With DFT (r2SCAN), we obtain for monoclinic Th₄Cm₃O₁₄ in C2/m, monoclinic a Cm–O nearest-neighbor distance of 2.36 Å and a Th–O nearest-neighbor distance of 2.39 Å. With DFT (r2SCAN), we obtain for hexagonal Sc₃IrGa₂Al₃ in P-62m, hexagonal a colour parameter L* of 79, an a* of -2, a b* of 7 and a chroma in the CIE L*a*b* colour space of 7. Calculations on tetragonal La₂Ni₃PdSb₄ in P-4m2, tetragonal with DFT (r2SCAN) yield an E_f of -0.80 eV atom⁻¹. With r²SCAN+U, we obtain for triclinic Cr₂SnV₃(PO₄)₆ in P1, triclinic a μ0M of 0.24 T and a degree of spin polarisation at the Fermi energy of 100 %.